{"formula": "cubic AlLaO3", "sg": "Pm-3m", "case": "+2.4% biaxial strain in the (111) plane, other dimensions held", "xc": "rSCAN", "me* [m₀]": 0.58}
{"formula": "Ti2LaKO6", "sg": "P4/mmm", "case": "-3% biaxial strain in the (100) plane", "xc": "DFT-PBE", "me* [m₀]": 0.55}
{"formula": "GeBi3SbTe7", "sg": "P3m1", "case": "-1.5% biaxial strain in the (0001) plane", "xc": "DFT (LDA)", "me* [m₀]": 0.11}
{"formula": "MgGeN2", "sg": "R3m", "xc": "DFT (r2SCAN)", "me* [m₀]": 0.16}